Calculated properties

- trigonal InAl$_2$Sb$_3$ (P3m1), (11$\bar{2}$0) facet, t$_{film}$ = 8.8 Å: PW91 VBM depth below vacuum 4.66 eV
- C54 TiGe2 (Fddd), (100) surface, 6.3 Å film: PW91 electron work function 4.08 eV
- orthorhombic FeSb$_2$ (Pnnm), (010) facet, t$_{film}$ = 12.9 Å: GGA-PBEsol (remark: doubtful) mean nearest-neighbor separation 2.496 Å, vertical distance between the film's topmost and bottommost nuclei 11.62 Å, minimum distance between any two atoms 2.425 Å
- tetragonal Na$_4$Zn$_4$SiCSe$_2$ (I4mm): HSE06@PBE calculated band gap 1.51 eV
- tetragonal CoNiAl$_2$ (P4/mmm), (110) facet, t$_{film}$ = 4.0 Å: GGA-PBEsol γ$_{surf}$ 2.17 J/m2
- Au, (110) facet, t$_{film}$ = 4.3 Å: GGA-PBEsol mean nearest-neighbor separation 2.792 Å, vertical distance between the film's topmost and bottommost nuclei 2.761 Å, minimum distance between any two atoms 2.761 Å
- monoclinic Ge$_2$BiSbTe$_5$ (Cm): GGA-PBEsol V/N 30.7 Å³ per atom
- hexagonal HfNbN$_2$ (P$\bar{6}$m2), C$_{\mathrm{N}}$, sublattice concentration 1/18: GGA-PBEsol electronic DOS in a window of about ±0.4 eV centered on the Fermi energy 0.353 states/eV per atom
- cubic ZnCd$_3$Te$_4$ (Pm$\bar{3}$m): PET-OMAD-S (machine-learned potential) Debye temperature (elastic) 195.2 K
- TiPt$_2$S$_2$Se$_4$, freestanding sheet: GFN1-xTB (tight binding) (remark: doubtful) conduction-band effective mass 4.97 mₑ
- FeB-type MnB, (001) facet, t$_{film}$ = 4.1 Å: GGA-PBE (remark: doubtful) magnetic moment 0.49 Bohr magnetons per atom
- monoclinic Pt$_3$Zn$_3$Ge$_2$ (Pm), Al$_{\mathrm{Zn}}$ (next to 5 Pt and 1 Zn), sublattice concentration 1/12: MACE-MPA-0 (machine-learned potential) energy of substitution -0.87 eV
- trigonal Al$_2$Cu (P$\bar{3}$m1), neutral O$_{\mathrm{i}}$, Al-rich case, periodic cell with 27 atoms: GGA-PBEsol (remark: doubtful) E$_f$ -3.25 eV
- rock-salt ScSe: MS2 (remark: doubtful: it includes the strain energy of another functional's geometry) formation energy from the elements -1.69 eV per atom
- alpha-TiCl3 (R-3), sheet, 2 layers: r²SCAN+rVV10 VBM depth below vacuum 5.62 eV
- orthorhombic Nb$_4$CN$_3$ (Fmm2): GGA-PBEsol electronic DOS in a window of about ±0.4 eV centered on the Fermi energy 0.347 states/eV per atom
- tetragonal HfTiN$_2$ (P4/mmm), Pb$_{\mathrm{Ti}}$, sublattice concentration 1/8: optB88-vdW (remark: doubtful: it includes the strain energy of another functional's geometry) energy of substitution 7.84 eV
- C54-TiSi$_2$, (001) facet, t$_{film}$ = 10.6 Å: DFT-LDA (remark: doubtful: it includes the strain energy of another functional's geometry) γ$_{surf}$ 2.26 J/m2
- WMoS4 (Pmmn), sheet, 1 layer: rev-vdW-DF2 VBM depth below vacuum 6.03 eV
- tetragonal Al$_5$As$_4$Sb (I$\bar{4}$), Te$_{\mathrm{Sb}}$, sublattice concentration 1/4: GGA-PBE (remark: doubtful) M$_{tot}$ per cell 0.116 Bohr magnetons, maximum local spin moment 0.002 Bohr magnetons
- TiO, thin (11$\bar{2}$0)-oriented layer, ~8 Å thick, outermost Ti replaced by Sn: GGA-PBE electron work function 3.70 eV
- InSb, (110) facet, t$_{film}$ = 4.7 Å: HSEsol E$_{vac}$ − E$_{CBM}$ 3.64 eV; vs lab value: electron affinity = 4.59 eV (single crystal, (110) face, photoelectric threshold minus gap)
- triclinic Mg$_{10}$ZnCdO$_{12}$ (P$\bar{1}$): GGA-PBE V/N 10.0 Å³ per atom
- CrFeB4 (P-6m2), neutral Cr-on-Fe antisite, 24-atom cell: GGA-PBEsol (remark: doubtful: the k-mesh, or the interpolation on it, may be too coarse) spin polarisation in the vicinity of the Fermi level 0.80 %, M$_{tot}$ per cell 0.422 Bohr magnetons, maximum local spin moment 0.112 Bohr magnetons